Calculated properties

formula & symmetry & system & theory & result \\
\hline
molybdenum diarsenide & #36 & -1% (001) biaxial strain & HSE & mean density of states in a window of roughly ±0.2 eV centred on E$_{F}$ 0.088 states/eV per atom \\
Cu$_{2}$ZnGeSTe$_{3}$ & #8 & -1.2% (001) biaxial strain & r²SCAN & mean density of states in a window of roughly ±0.2 eV centred on E$_{F}$ 0.039 states/eV per atom; energy difference ΔE with respect to the unstrained lattice 1.731 meV atom⁻¹; ⟨σ$_{∥}$⟩ (tension positive) -0.917 GPa \\
NbWPtCu & #25 & at a pressure of 4 GPa & r²SCAN & maximum first-shell Cu–neighbour separation r$_{max}$ 2.818 Å; relative volume change -1.567 % \\
Rb$_{4}$O$_{8}$ICl$_{3}$ & #44 & -1% uniaxial strain parallel to [010] & r²SCAN & volume 20.4 Å³ per atom \\
Sc$_{4}$PtNi$_{2}$Ge & #166 & - & r2SCAN+rVV10 & volume 16.7 Å³ per atom \\
LaGa$_{2}$ & #191 & +2% axial strain along [1-100] at fixed cross-section & HSE & mean density of states in a window of roughly ±0.2 eV centred on E$_{F}$ 0.397 states/eV per atom; mean Fermi velocity ⟨v$_{F}$⟩ 6.238 10⁵ m/s; energy difference ΔE with respect to the unstrained lattice 4.971 meV atom⁻¹; uniaxial tensile stress (negative in compression) 3.244 GPa \\
Co6NiPd & Pm & Pm order with 67% unlike pairs & SevenNet-0 (machine-learned potential) & formation energy 0.02 eV/atom \\
Zr2SnS6 & P-3m1 & -3.6% biaxial strain in the (0001) plane & AK13 & theoretical bandgap 1.27 eV \\